DFT results

Q: What does HSE06 band edges on the r²SCAN+rVV10 line-up give for a ferroelectric Pca2_1 HfO2(001) film sandwiched between Au(111) electrodes under short-circuit conditions (thickness 8 cation planes, fcc-Au strained in plane to the ferroelectric, atomically sharp interfaces, monodomain, polarization with respect to the cubic fluorite phase) (remark: this method missed its lab check; an electrode reconstructed)?
A: The electron barrier (interface that the polarization points away from) is 3.56 eV, the electron barrier (interface that the polarization points toward) is 3.59 eV, the hole barrier (interface that the polarization points away from) is 2.63 eV and the hole barrier (interface that the polarization points toward) is 2.60 eV.

Task: estimate the PBEsol on r²SCAN+rVV10 geometries result for a short-circuited Cr(111)/wurtzite Al0.75Sc0.25N(0001)/Cr(111) capacitor (film thickness: 8 cation planes, alloy order: zigzag minority-cation chains, electrodes: bcc Cr strained to the film, interfaces: abrupt, single domain) (remark: the same calculation in HSE06 missed its lab check; the electrode is strained by up to 7.1%; an electrode reconstructed; sensitive to spin).
Answer: electron barrier (interface that the polarization points away from) 1.37 eV, electron barrier (interface that the polarization points toward) 1.42 eV, hole barrier (interface that the polarization points away from) 2.12 eV and hole barrier (interface that the polarization points toward) 2.07 eV

Task: estimate the RPBE on r²SCAN+rVV10 geometries result for a shorted capacitor of tetragonal (P4mm) BaTiO3 (001) between Cr(001) electrodes (17 cation planes thick, ending in TiO2, bcc Cr strained to fit the film, abrupt single-domain model) (remark: the same calculation in HSE06 missed its lab check; sensitive to spin; carriers spilled into the film in r2SCAN+rVV10, so barriers and fields reflect a pinned band edge, not the interface).
Answer: electron barrier (interface that the polarization points away from) 0.46 eV, electron barrier (interface that the polarization points toward) -0.14 eV, hole barrier (interface that the polarization points away from) 1.43 eV and hole barrier (interface that the polarization points toward) 2.03 eV

Q: What does spin-polarized r²SCAN+rVV10 on geometries relaxed without spin give for WZ Al0.75Sc0.25N(0001) between Ti-terminated TiB2(0001) plates with no voltage across them (8 cation monolayers, alloy ordered with zigzag chains of the minor cation, misfit taken up by straining the AlB2-type TiB2, atomically abrupt interfaces, no domain walls) (remark: the same calculation in HSE06 missed its lab check; the electrode is strained by up to 6.8%)?
A: The electron barrier (interface that the polarization points away from) is 1.21 eV, the electron barrier (interface that the polarization points toward) is 1.65 eV, the hole barrier (interface that the polarization points away from) is 2.98 eV and the hole barrier (interface that the polarization points toward) is 2.54 eV.

Q: What does LDA on r²SCAN+rVV10 geometries give for a shorted capacitor of monoclinic (P21/c) HfO2 (001) between Ti-ended TiN(111) electrodes (8 cation planes thick, clamped to the polar phase's lattice, twofold axis a along the polar phase's long axis, rock-salt TiN strained to fit the film, abrupt single-domain model) (remark: the same calculation in HSE06 missed its lab check)?
A: The electron barrier (mean of both interfaces) is 0.37 eV and the hole barrier (mean of both interfaces) is 3.55 eV.

Q: What does RPBE on r²SCAN+rVV10 geometries give for a short-circuited TaN(111)/Al0.75Sc0.25N(0001)/TaN(111) capacitor with a wurtzite film and Ta-terminated electrodes (8-cation-layer film, minority cations ordered in zigzag chains, NaCl-type TaN electrodes strained to the film's lattice, monodomain, sharp interfaces) (remark: the same calculation in HSE06 missed its lab check; an electrode reconstructed)?
A: The electron barrier (interface that the polarization points away from) is 1.31 eV, the electron barrier (interface that the polarization points toward) is 1.53 eV, the hole barrier (interface that the polarization points away from) is 2.42 eV and the hole barrier (interface that the polarization points toward) is 2.20 eV.

Task: estimate the PBEsol on r²SCAN+rVV10 geometries result for a shorted capacitor of wurtzite Al0.67Sc0.33N (0001) between Pt(110) electrodes (8 cation planes thick, ordered alloy with zigzag chains of the rarer cation, fcc Pt strained to fit the film, abrupt single-domain model) (remark: the same calculation in HSE06 missed its lab check; the electrode is strained by up to 6.5%).
Answer: electron barrier (interface that the polarization points away from) 1.64 eV, electron barrier (interface that the polarization points toward) 1.50 eV, hole barrier (interface that the polarization points away from) 1.08 eV and hole barrier (interface that the polarization points toward) 1.22 eV

Task: estimate the TASK on r²SCAN+rVV10 geometries result for a ferroelectric Pca2_1 Hf0.5Zr0.5O2(001) film sandwiched between Mo(110) electrodes under short-circuit conditions (single-domain ordered alloy film of 8 cation planes at a biaxial strain of -1%, atomically sharp contacts to bcc molybdenum strained to match it, polarization with respect to the cubic fluorite phase) (remark: the same calculation in HSE06 missed its lab check).
Answer: electron barrier (interface that the polarization points away from) 2.27 eV, electron barrier (interface that the polarization points toward) 2.26 eV, hole barrier (interface that the polarization points away from) 3.09 eV and hole barrier (interface that the polarization points toward) 3.10 eV

Task: estimate the PBEsol on r²SCAN+rVV10 geometries result for a shorted capacitor of wurtzite AlN (0001) between VN(110) electrodes (8 cation planes thick, rock-salt VN strained to fit the film, abrupt single-domain model) (remark: the same calculation in HSE06 missed its lab check; the electrode is strained by up to 7.3%; an electrode reconstructed).
Answer: electron barrier (interface that the polarization points away from) 2.54 eV, electron barrier (interface that the polarization points toward) 2.10 eV, hole barrier (interface that the polarization points away from) 1.66 eV and hole barrier (interface that the polarization points toward) 2.10 eV

Task: estimate the TASK on r²SCAN+rVV10 geometries result for a tetragonal PbTiO3(001) thin film (space group P4mm) with platinum (001) top and bottom electrodes shorted together (21 cation planes thick, ending in PbO, fcc Pt strained to fit the film, abrupt single-domain model) (remark: the same calculation in HSE06 missed its lab check).
Answer: electron barrier (interface that the polarization points away from) 1.55 eV, electron barrier (interface that the polarization points toward) 1.11 eV, hole barrier (interface that the polarization points away from) 0.99 eV and hole barrier (interface that the polarization points toward) 1.43 eV

Task: estimate the RPBE on r²SCAN+rVV10 geometries result for a tetragonal BaTiO3(001) thin film (space group P4mm) with palladium (001) top and bottom electrodes shorted together (17 cation planes thick, ending in BaO, fcc Pd strained to fit the film, abrupt single-domain model) (remark: the same calculation in HSE06 missed its lab check).
Answer: electron barrier (interface that the polarization points away from) 1.10 eV, electron barrier (interface that the polarization points toward) 0.84 eV, hole barrier (interface that the polarization points away from) 0.80 eV and hole barrier (interface that the polarization points toward) 1.07 eV

Q: What does PBEsol on r²SCAN+rVV10 geometries give for a short-circuited Al(111)/wurtzite Al0.67Sc0.33N(0001)/Al(111) capacitor (8 cation planes thick, ordered alloy with zigzag chains of the rarer cation, fcc Al strained to fit the film, abrupt single-domain model, with 1 N removed and 1 O added for each outermost cation at its top interface, polarized toward the top interface) (remark: the same calculation in HSE06 missed its lab check; an electrode reconstructed; carriers spilled into the film in r2SCAN+rVV10, so barriers and fields reflect a pinned band edge, not the interface)?
A: The electron barrier (interface that the polarization points away from) is 0.51 eV, the electron barrier (interface that the polarization points toward) is -0.47 eV, the hole barrier (interface that the polarization points away from) is 2.01 eV and the hole barrier (interface that the polarization points toward) is 2.99 eV.

Task: estimate the HSE06 band edges on the r²SCAN+rVV10 line-up result for a tetragonal BaTiO3(001) thin film (space group P4mm) with silver (001) top and bottom electrodes shorted together (abrupt interfaces, fcc Ag strained to match a single-domain film of 16 cation planes, TiO2-terminated below and BaO-terminated above, P_up state formed spontaneously from P_down) (remark: this method missed its lab check; carriers spilled into the film in r2SCAN+rVV10, so barriers and fields reflect a pinned band edge, not the interface).
Answer: electron barrier (interface that the polarization points away from) 0.29 eV, electron barrier (interface that the polarization points toward) 0.31 eV, hole barrier (interface that the polarization points away from) 3.04 eV and hole barrier (interface that the polarization points toward) 3.02 eV

Q: What does PBEsol with a finer k-mesh on r²SCAN+rVV10 geometries give for a short-circuited thin-film capacitor of (001)-oriented P4mm KNbO3 contacted by the LaO planes of two LaNiO3(001) electrodes (t_FE = 17 cation layers, NbO2-terminated, cubic perovskite LaNiO3 strained to the FE lattice, sharp interfaces, single domain) (remark: the same calculation in HSE06 missed its lab check; sensitive to the k-mesh; carriers spilled into the film in r2SCAN+rVV10, so barriers and fields reflect a pinned band edge, not the interface; rough, as the potential in the film isn't linear)?
A: The electron barrier (interface that the polarization points away from) is -0.24 eV, the electron barrier (interface that the polarization points toward) is -0.37 eV, the hole barrier (interface that the polarization points away from) is 1.78 eV and the hole barrier (interface that the polarization points toward) is 1.90 eV.

Q: What does PBEsol with a finer k-mesh on r²SCAN+rVV10 geometries give for a short-circuited Au(111)/wurtzite AlN(0001)/Au(111) capacitor (t_FE = 8 cation layers, Au (FCC) strained to match the FE, single domain, abrupt metal/FE interfaces) (remark: the same calculation in HSE06 missed its lab check; the electrode is strained by up to 6.6%)?
A: The electron barrier (interface that the polarization points away from) is 3.61 eV, the electron barrier (interface that the polarization points toward) is 2.55 eV, the hole barrier (interface that the polarization points away from) is 0.58 eV and the hole barrier (interface that the polarization points toward) is 1.64 eV.

Task: estimate the RPBE on r²SCAN+rVV10 geometries result for a shorted capacitor of polar (Pca21) Hf0.5Zr0.5O2 (001) between W(110) electrodes (8 cation planes thick, ordered alloy, bcc W strained to fit the film, abrupt single-domain model, polarization counted from cubic fluorite, with Al in place of all the outermost cations and 1/2 O removed for each outermost cation at its top interface, polarized away from the top interface) (remark: the same calculation in HSE06 missed its lab check).
Answer: electron barrier (interface that the polarization points away from) 2.19 eV, electron barrier (interface that the polarization points toward) 1.78 eV, hole barrier (interface that the polarization points away from) 1.99 eV and hole barrier (interface that the polarization points toward) 2.41 eV